Calculated properties

At the HSE06 level, the (001) surface of Ba5Bi2O10 (space group Cc) (ending in half a plane of O over Ba and O, from the bulk band edges) shows a CBM depth below vacuum of 1.02 eV.